{"compound": "K₂Li₂SnTe₄ (potassium lithium tin telluride)", "space_group": "Fmm2", "system": "(110)-oriented surface, 17.3 Å thin film", "method": "vdW-DF-cx", "remark": "doubtful: it includes the strain energy of another functional's geometry", "surface energy [J m⁻²]": 0.3}
{"compound": "BeZnS2", "space_group": "Cm", "method": "GGA-PBEsol", "mean high-frequency relative permittivity": 5.713, "mean long-wavelength refractive index": 2.390}
{"compound": "Mo₂SSe₂Te", "system": "two-dimensional (2D) nanosheet", "method": "r2SCAN+D3(BJ)-ATM", "calculated largest energy gap near the Fermi level [eV]": 1.447, "calculated energy gap between occupied and unoccupied states [eV]": 1.447}
{"compound": "LaZrAs (lanthanum zirconium arsenide)", "space_group": "P4/nmm", "method": "HSE06", "remark": "doubtful: it includes the strain energy of another functional's geometry", "formation energy per atom [eV/atom]": -1.1}